Simulation summary

When the reaction Si-CH3 + H2 → Si-H + CH4 of one molecule with one Si-CH3 bond in a-SiC:H (42 at.% H, Si40C44H60) (at one 1.89 Å bond picked for a low transition state, with the attacked Si bonded to 3 C and 1 Si, and the leaving C to 3 H and 1 Si at angles of 107°, 107° and 119° to the bond, with the molecule beside it, before it reacts) is calculated with r²SCAN+rVV10 (remark: the glass is a bond-switching model), the distance from the attacked Si to the leaving C is 1.89 Å, the distance from the attacked Si to the molecule's attacking H is 2.34 Å, the distance from the molecule's attacking H to the transferred H is 0.75 Å and the distance from the leaving C to the transferred H is 2.82 Å.

We ran r²SCAN+rVV10 on the reaction Si-CH3 + CH3OH → Si-OCH3 + CH4 of one molecule with one Si-CH3 bond in amorphous Si36N22C28H54 (SiCN:H, [H] = 39 at.%) (unreacted molecule beside one 1.87 Å bond chosen for a low-energy saddle point, where the attacked Si has 2 N and 2 C neighbours and the leaving C has 3 H and 1 Si, its other bonds lying at 109°, 110° and 114° to this one) (remark: the glass is a bond-switching model) and found that its distance from the attacked Si to the leaving C is 1.85 Å, its distance from the attacked Si to the molecule's O is 4.54 Å, its distance from the molecule's O to the transferred H is 0.99 Å and its distance from the leaving C to the transferred H is 3.82 Å.